Computed values

Crystal, Space group, System, Functional, Remark, Result
La3Rh18Ga2Si10, C2, mid pair, HSE, doubtful: it includes the strain energy of another functional's geometry, pair interaction energy E_int (negative values indicate attraction) 0.012 eV
NiV2Se6, C2/m, "Ti-on-vanadium substitution, 1 in every 6 substituted", DFT-LDA, -, density of states within about 0.4 eV of the Fermi energy 0.397 states/eV per atom
chalcopyrite copper aluminium disulphide, I-42d, "Sn-on-Cu substitution, 1 in every 10 substituted", DFT-LDA, doubtful: it includes the strain energy of another functional's geometry, ΔE_sub 3.48 eV
Pb6TeSe3Br4, P1, -, PET-MAD-S 1.6 (machine-learned potential), -, volume per atom 36.4 Å^3/atom
Sc3PdAg3O8, C2/m, "Cd-on-Ag substitution (site 2 of 2), 1 in every 6 substituted", PBEsol+DMFT, -, largest lasting magnetic moment of any d shell in the paramagnetic regime 0.387 μ_B; largest equal-time local magnetic moment of any d shell 1.143 μ_B
K2TiWN4, I-4, "neutral Ti-on-W antisite, 40-atom cell, from the pure elements", TM, doubtful: it includes the strain energy of another functional's geometry, formation energy E_f 1.70 eV
ScAl2, Cmmm, "neutral interstitial H, 72-atom simulation cell, Al-rich chemical potentials", GGA-PBEsol, -, formation energy E_f 0.17 eV
Ru5AuGa6, Immm, -, HSE, -, density of states within about 0.4 eV of the Fermi energy 0.252 states/eV per atom
Rb4KF5, I4/m, "Sr substituting for Rb, 1 in 12", GGA-PBEsol, -, ΔE_sub 0.00 eV
LiPrO2, P21/c, -, GGA-PBEsol, -, minimum nearest-neighbour distance 1.891 Å
HfNb2Mo3N6, P312, "Ta-on-Nb substitution (site 2 of 2), 1 in every 6 substituted", r²SCAN, -, ΔE_sub 0.10 eV
PdCoGe, P-62m, -, r²SCAN, not the ground state; doubtful: the cell's symmetry or starting geometry may have kept it from a lower structure, density of states within about 0.4 eV of the Fermi energy 0.498 states/eV per atom; spin polarization ratio near the Fermi energy -52.82 %; maximum site-projected spin moment 1.544 μ_B
La3LuO6, R-3, "neutral La on the Lu site (site 1 of 2), cell size N_atoms = 40", HSE, -, calculated largest energy gap near the Fermi level 5.271 eV; calculated energy gap between occupied and unoccupied states 5.271 eV
Hf6C5O, C2/m, "(0 1 0) surface plane, 14.6 Å thin film", GGA-PBEsol, -, surface energy σ 4.38 J/m²
Zr3Sb4, I4/mmm, -, GGA-PBEsol, -, heat of formation -0.64 eV/atom
La2NTe, P4/nmm, -, r2SCAN+D3(BJ), doubtful: it includes the strain energy of another functional's geometry, heat of formation -1.79 eV/atom
MnFeAs, P-62m, "(10-10) surface plane, 21.4 Å thin film", r²SCAN, -, E_vac − E_F 4.23 eV
ZnCN2 (zinc carbodiimide), R-3m, -, DFT-LDA, -, electron effective mass 0.64 m_0
AgBrCl, -, "neutral Cl vacancy in a sheet, 36-atom cell, μ_i = μ_i(pure element)", r²SCAN, -, formation energy E_f 0.86 eV
Pt2B, -, "thin (010)-oriented layer, roughly 8 Å in thickness, outermost Pt sites occupied by Au", r²SCAN, -, calculated band-gap energy 0.00 eV
Hf3CuGa3, C2/m, -, WC, -, density of states within about 0.4 eV of the Fermi energy 0.575 states/eV per atom
IrCuAl6, P4/mmm, -, r2SCAN+rVV10, -, density of states within about 0.4 eV of the Fermi energy 0.382 states/eV per atom
ordered In0.375Ga0.5Al0.125As, Amm2, "neutral Al on the In site (site 3 of 3), 32-atom cell, μ_i = μ_i(pure element)", MACE-MPA-0 (machine-learned potential), -, formation energy E_f -0.40 eV
B2 TiRu, Pm-3m, "Au-on-Ti substitution, 1 in every 16 substituted", r²SCAN, -, density of states within about 0.4 eV of the Fermi energy 0.349 states/eV per atom